Crystal & Theory & Maximum phonon energy [meV] \\
\hline
C40 TaGe$_2$ & r2SCAN & 32 \\